bixbyite In2O3 in Ia-3, Cu on In's site, charge -1, spin 1/2, on the In site with 6 O at a mean 2.19 Å, about C2 symmetry, nucleus: In with 6 O at 2.13 to 2.27 Å, 3.41 Å from the atom with the most spin, mean of 2 alike
functional: PBEsol on HSE06 geometries
quadrupole coupling eQVzz/h of ¹¹⁵In: 144 MHz
net spin on the atom (in its Voronoi cell): -0.001 electrons

indium gallium zinc oxide in No. 10, nearest-neighbor V$_{Zn}$–V$_{Zn}$ pair, Ga and Zn ordered in rows, charge -1, spin 1/2, about C1 symmetry, nucleus: In with 5 O at 2.09 to 2.18 Å, 3.23 Å from the atom with the most spin
functional: DD-PBE0 on HSE06 geometries
quadrupole coupling eQVzz/h of ¹¹⁵In: 273 MHz
net spin on the atom (in its Voronoi cell): 0.002 electrons